DFT results

Q: What does PBEsol ΔSCF on r²SCAN geometries give for a Cd monovacancy adjacent to a substitutional Na impurity at the Cd site (V$_{\mathrm{Cd}}$–Na$_{\mathrm{Cd}}$) in CdTe (charge -1, atom: Na with 6 Te at 3.08 to 3.84 Å and 2 Cd at 3.42 Å, part of the defect) (remark: such values missed their lab check, which had only other elements)?
A: The core-level Na 1s binding-energy shift (relative to Na on Cd's site at charge -1) is 0.84 eV.

Q: What does r²SCAN ΔSCF give for La on Ca's site next to Na on Ca's site in CaF2 (space group Fm-3m) (charge 0, atom: Na with 8 F at 2.35 to 2.51 Å, part of the defect) (remark: such values missed their lab check, which had only other elements)?
A: The core-level Na 1s binding-energy shift (relative to Na on Ca's site at charge -1) is 0.55 eV, the initial-state part of the Na 1s shift (relative to Na on Ca's site at charge -1) is 0.56 eV and the final-state (screening) part of the Na 1s shift (relative to Na on Ca's site at charge -1) is -0.01 eV.

Task: estimate the HSE06 ΔSCF on r²SCAN geometries result for a substitutional Zn impurity at the Cu site adjacent to a substitutional Na impurity at the Cu site (Zn$_{\mathrm{Cu}}$–Na$_{\mathrm{Cu}}$) in cuprite Cu$_{2}$O (charge +1, atom: Na with 2 O at 2.11 to 2.12 Å, part of the defect) (remark: such values missed their lab check, which had only other elements).
Answer: core-level Na 1s binding-energy shift (relative to Na on Cu's site at charge 0) 0.60 eV